Computed values

formula  symmetry  case  theory  result
SrGd2O4(001)/t-HfO2(100) interface  -  -  r2SCAN+rVV10  work of separation 2.19 J m⁻²; d_min (film–substrate) 2.08 Å; interfacial dipole -0.0847 eV
Nb2PS  Imm2  partner: Al(001)  r2SCAN  r²SCAN adhesion energy per unit area on aluminum (001) 3.09 J m⁻²
BeTe(110)/CdTe(110) interface  -  -  r2SCAN+rVV10 with HSE06 band edges  valence band offset Ev(BeTe) − Ev(CdTe) 0.186 eV; conduction band offset Ec(BeTe) − Ec(CdTe) 1.28 eV
CaSi contact on Si(110)  -  -  r2SCAN with HSE06 band edges  n-type SBH 0.532 eV; p-type SBH 0.587 eV